Calculated properties

DD-PBE0 gives the (101) twin boundary in monoclinic HfO2 with La substituted on a Hf site (charge state q = -1, one solute per 0.82 nm² of boundary) (remark: not checked against measurements; no finite-size charge correction) a segregation energy at the most stable site, relative to a substitutional site in bulk HfO2 (negative = favorable segregation) of -0.78 eV.